gaseous SiF3(OPh)⁻, doublet, anion of: trifluoro(phenoxy)silane; ωB97X-D3(BJ) (remark: the ion is at best metastable); vibrational zero-point energy 2.807 eV
[Cr(C₂H₇NO)(H₂O)₅]³⁺ in aqueous solution, octahedral, quartet, ligand bound by 1 alcohol O, protonated at amine N; ligand, in any protonation state: ethanolamine; B3LYP-D4/C-PCM with no outer waters; bond length from Cr to the ligand's alcohol O 1.842 Å; shortest Cr–OH2 bond length 2.022 Å; maximum Cr–O(water) bond length 2.075 Å
isolated Sr⁰–Ta⁰ atom pair, lowest electronic state found, relative to the separate atoms; scalar-relativistic LDA (remark: not checked against measurements; lacks spin-orbit coupling, which matters here); interaction potential at an internuclear distance of 1.1 Å 140.9 eV; interaction potential at an internuclear distance of 1.2 Å 91.34 eV; interaction potential at an internuclear distance of 1.3 Å 59.42 eV; interaction potential at an internuclear distance of 1.4 Å 38.76 eV; interaction potential at an internuclear distance of 1.5 Å 24.88 eV; interaction potential at an internuclear distance of 1.6 Å 15.74 eV
clean Si(100)-p(2×2) with buckled dimers, Si atom (in C6H16NSi; bonded to 2 H and N, and to Si of the surface) of reacted SiH3(NiPr2) (split into C6H16NSi (on Si) and H (on Si)), coverage 0.85 per nm²; PBEsol ΔSCF on r2SCAN+rVV10 geometries (remark: not checked against measurements; other products may be lower); chemical shift of the silicon 2p3/2 binding energy relative to silicon bound to 3 H and N in SiH₃(NiPr₂) vapour -0.42 eV
non-crystalline SiO₂ with 4.1 surface OH groups per square nanometer, reaction Mo(CO)6 → Mo(CO)5* + CO at a full inhibitor layer of HCOOH (bound by HCOOH + OH* → CHO2* + H2O; 4.1 per nm²), 1.45 nm² cell; r2SCAN+rVV10 (remark: not checked against measurements; one patch of a glass that a learned potential made; the separated products may be too high; the slab has a lower form); energy of the separated products relative to the separated reactants 0.91 eV
decomposition of the HCl adsorbate to Cl and H adatoms on molybdenum (321); harmonic transition-state theory on r2SCAN+rVV10//rev-vdW-DF2 (remark: the same calculation in rev-vdW-DF2 missed its lab check on barriers; no saddle, as the path falls straight to the products); decadic logarithm of the forward rate coefficient in s⁻¹ at 200 °C 12.8; decadic logarithm of the forward rate coefficient in s⁻¹ at 300 °C 12.8; decadic logarithm of the forward rate coefficient in s⁻¹ at 400 °C 12.7; log10 kb (s⁻¹ per site, unit coverages) at 300 °C -12.8; reactive sticking coefficient at 300 °C (log10) 0.0
alpha-aluminium oxide [R-3c], N interstitial; HSE06 hybrid DFT (remark: the guest may have taken a host atom's site); shortest N–Al bond length, q = -3 1.84 Å
InGaZnO₄ in a low-density amorphous state at 5.24 g/cm³, Zn atom (bonded to 4 O; 3.88 Å from the defect) at interstitial H (charge -1; as H on metal; nearest metals Zn at 1.6 Å, Zn at 1.8 Å, Zn at 3.3 Å, Ga at 3.4 Å and Ga at 3.7 Å); HSE06 on r2SCAN geometries (remark: such values missed their lab check; a learned potential made the glass; usually not the lowest form at this charge); ⁶⁷Zn NQCC (C_Q) 35.7 MHz
methylated silica glass (SiCOH) with three Si atoms per methyl group (simulation cell Si₃₀C₁₀O₅₅H₃₀), reaction Si-CH3 + NH3 → Si-NH2 + CH4 of one molecule with one Si-CH3 bond, at one 1.83 Å bond picked as typical, with the attacked Si bonded to 3 O and 1 C, and the leaving C to 3 H and 1 Si at angles of 108°, 112° and 113° to the bond, at the transition state; r2SCAN+rVV10 (remark: the glass is a bond-switching model); Bader atomic charge Q of the attacked silicon centre 3.18 e; AIM charge on the departing carbon atom -0.60 e; q_Bader(N of the molecule) -1.49 e; q_Bader(transferred H) 0.42 e
loss of one H atom from adsorbed N(CH₃)₃ to the Al/Rh-terminated RhAl(110) surface, leaving CH₃N(CH₂)CH₃* and H*; rev-vdW-DF2 (remark: this method missed its lab check); ETS − EIS, with the adsorbed reactant as initial state 0.79 eV; transition-state energy relative to the gas-phase reactant -0.23 eV
free-standing (010) slab of polar orthorhombic (Pca21) HfO₂ with 6 cation layers, polar axis c, with 2 × (O added as a peroxide) on each face per 26 Å² cell; r2SCAN+rVV10 (remark: not checked against measurements); specific surface energy (mean of both faces, relative to the crystal and free O2 at 0 K) 2.36 J/m²; ΔE vs. bulk m-phase (P21/c) and free O₂ at 0 K 691.7 meV per cation; parent-crystal ΔE vs. bulk monoclinic (P21/c) 44.8 meV per cation; surface peroxide formation energy E_f per extra O atom (bare slab reference, O₂ reservoir, negative if favorable) 0.027 eV; absolute difference in E_vac between the top and bottom surfaces 1.30 eV; Δ(E_vac − E_VBM) relative to the bare film (bulk VBM, mean of the two faces) 1.05 eV
Re₂Al in the amorphous state, melt-quenched, atoms at rest; LDA + Kubo-Greenwood on PBEsol geometries (remark: the same calculation in r2SCAN missed its lab check on glasses; not fully relaxed; a learned potential made the glass); residual resistivity ρ0 158 μΩ-cm
the reaction Si3H8* → SiH3SiHSiH3* + H* on Si-terminated C54-TiSi2(111); harmonic transition-state theory on RPBE//rev-vdW-DF2 (remark: it probably has a faster way to split; the reactant is unbound in this method, so this means little); decadic logarithm of the forward rate coefficient in s⁻¹ at 200 °C 13.0; decadic logarithm of the forward rate coefficient in s⁻¹ at 300 °C 13.1; decadic logarithm of the forward rate coefficient in s⁻¹ at 400 °C 13.1
clean Ru(0001), Zr atom (bonded to 4 N, and to Ru of the surface) of intact adsorbed Zr(NMe2)4, coverage 0.99 per nm²; RPBE ΔSCF on r2SCAN+rVV10 geometries (remark: its lab check passed, but had no case like this; its calibration, in a metal, may not carry over; less sure for a transition metal in a compound); binding energy Eb of the zirconium 3d5/2 level with respect to the Fermi energy after calibration to one experimental line 179.78 eV
wurtzite gallium(III) nitride [P6₃mc], Rh interstitial, net spin 1 μB at charge +2 and 2 μB at charge +1; DD-r2SCAN + one-dimensional multiphonon theory with HSE06 coupling (remark: other routes probably dominate; depends on where the coupling is taken; such values missed their lab check badly, and real capture can be far faster); direct non-radiative multiphonon capture cross-section for electrons at 300 K, defect initially in charge state +2 4.4e-19 cm²
the gas-phase reaction CH3CHCCCH2 → CH3CCCCH + H2; CCSD(T)//PBE0-D3(BJ) (remark: the same calculation in ωB97M-V missed its lab check on main-group barriers); single-step activation enthalpy at 298 K 330.8 kJ mol⁻¹
GaF(OH)₂(g) dissociating to GaF(OH)(g) and OH(g); PBE0-D3(BJ)//ωB97X-D3(BJ) (remark: not checked against measurements); bond cleavage energy at 0 K 4.12 eV
AlClF2 adsorbed on Al-terminated γ-TiAl(110); detailed balance with unit sticking on optB88-vdW//rev-vdW-DF2 (remark: the same calculation in rev-vdW-DF2 missed its lab check on binding energies); base-10 logarithm of the desorption rate constant in s⁻¹ at 200 °C -6.0; base-10 logarithm of the desorption rate constant in s⁻¹ at 300 °C -2.0; base-10 logarithm of the desorption rate constant in s⁻¹ at 400 °C 0.8
gaseous TaF(OH), name: fluoro(hydroxo)tantalum; ωB97X-D3(BJ) (remark: a ground state's spin is unsure); Ta–F distance 1.901 Å; Ta–O distance 1.888 Å; angle between the Ta–F and Ta–O bonds 179 deg
reaction Ru(Cp)* → Ru(cyclo[CCHCHCHCH])* + H* on Al-terminated RuAl(100); r2SCAN+rVV10//rev-vdW-DF2 (remark: the same calculation in rev-vdW-DF2 missed its lab check); ETS − EIS, with the adsorbed reactant as initial state 2.35 eV
zinc-blende GaAs [F-43m], Au on Ga's site, charge -2, no free-carrier scattering, 1e20 defects/cm³; PBEsol (partly with r2SCAN force constants) + T-matrix and Boltzmann transport (remark: the same calculation in r2SCAN missed its lab check on dopants that give free carriers; the defect's scattering is probably a little low; from a small supercell, whose images affect the defect strongly); lattice thermal conductivity reduction at 300 K 47 %; defect-induced thermal resistivity at 300 K 25 m K/kW
aqueous-phase Si–H scission of SiF₃-H by HF, 3 further explicit waters, etchant at 1 mol/L, associative path; r2SCAN-D4/SMD//B3LYP-D4 (remark: this method missed its lab check; the change with temperature is unreliable); log10(k_Eyring/s⁻¹) per bond at 80 °C with 1 mol/L etchant 7.0
O vacancy at the 180° domain wall on (010) in polar orthorhombic (Pca2₁) Hf₀.₅Zr₀.₅O₂, with the tetragonal pattern kept and the polar layers in register, cations ordered in planes that alternate along c, charge +2, defect at (0.25, 0.25, 0.25) of the non-polar parent's cell, 4-fold O site, one defect per 53 Å² of wall; HSE06 on r2SCAN+rVV10 geometries (remark: not checked against measurements; the wall slides freely from some places; uncorrected for its images' field, which can attract the wall); Eb to the domain wall (positive if attractive) 0.687 eV
clean Ge(100)-p(2×2) with buckled dimers, etch step (*Ge)2(*GeBr)GeBr → (*Ge)2GeBr2 + *Ge (Br moving from its neighbour; once the site has reacted with 1 Br2), 1.28 nm² cell; r2SCAN+rVV10 (remark: other bonds change too; the product isn't quite the equation's); zero-point correction to the reaction energy -0.01 eV
wurtzite indium(III) nitride, Hf-for-In substitution; r2SCAN with HSE06 band edges (remark: a further charge may be stable; this method missed its lab check); most positive stable charge 1 e; minimum stable charge state 0.00 e
cubic iridium [Fm-3m], freestanding 1.09-nm-thick (110)-oriented thin film, 8 atomic layers, with 9.5 O atoms/nm² adsorbed in an ordered layer on the top face, 300 K, current along [001]; PBEsol + non-self-consistent spin-orbit coupling on rescaled r2SCAN geometries (remark: not checked against measurements); ballistic conductance per unit width 14.4 G₀/nm; Sharvin conductance per unit cross section GSh/A 1.03 ×10¹⁵ S/m²; Sharvin conductance per unit area relative to the bulk value 0.527; relative conductivity σ/σ_bulk (constant-τ approximation, same τ for both) 0.228
gaseous SnMeCl⁻, doublet, anion of: chloro(methyl)tin; ωB97X-D3(BJ); vibrational zero-point energy 0.967 eV; lowest harmonic vibrational frequency 125 cm⁻¹; highest harmonic frequency ω_max 3121 cm⁻¹
the gas-phase reaction PH2(NH2) → PH2 + NH2; a collision-limit estimate on ωB97M(2)//PBE0-D3(BJ) (remark: not checked against measurements); log10 of the upper limit to the high-pressure-limit rate constant (s⁻¹) at 200 °C -18.0; log10 of the upper limit to the high-pressure-limit rate constant (s⁻¹) at 300 °C -11.8; log10 of the upper limit to the high-pressure-limit rate constant (s⁻¹) at 400 °C -7.4
vacancy-compensated Ca-doped Pca2₁ HfO₂, Ca on 6.25% of cation sites and vacancies on 3.12% of O sites, (001) film at -2% biaxial strain, one quasi-random Hf30Ca2O62 cell; r2SCAN+rVV10 (remark: not checked against measurements); average clamped static dielectric constant 19.5; clamped out-of-plane dielectric constant of the film (static) 21.5; mean high-frequency relative permittivity 4.63; static relative permittivity εr along the long axis a at constant strain 17.5; εb at fixed strain (static) 19.6; static dielectric tensor component ε33 at fixed strain, with 3 along the polar axis c 21.5
gas-phase reaction Mo(NtBu)2H(NMe2) → Mo(NtBu)2 + HNMe2; PBE0-D3(BJ) (remark: not checked against measurements; a ground state's spin is unsure); enthalpy change of the reaction at 298 K 267.2 kJ mol⁻¹; entropy change of the reaction at 298 K and 1 bar 181 J/(mol K)
amorphous WO3 with 4.1 OH per nm² (a model of tungsten's native oxide), reaction MoO2(acac)2 → MoO2(acac)* + acac* (MoO2(acac)2 = bis(acetylacetonato)dioxomolybdenum), 1.46 nm² cell; HSE06-D3(BJ)//r2SCAN+rVV10 (remark: not checked against measurements; one patch of a glass that a learned potential made); final-state energy with products adsorbed, relative to reactants at infinite separation -1.81 eV
Ta(CH₃O)₅ surface species on a TaSi₂(10-12) slab with silicon termination; detailed balance with unit sticking on r2SCAN+rVV10//rev-vdW-DF2 (remark: the same calculation in rev-vdW-DF2 missed its lab check on binding energies); base-10 logarithm of the desorption rate constant in s⁻¹ at 200 °C 0.6; base-10 logarithm of the desorption rate constant in s⁻¹ at 300 °C 4.2; base-10 logarithm of the desorption rate constant in s⁻¹ at 400 °C 6.7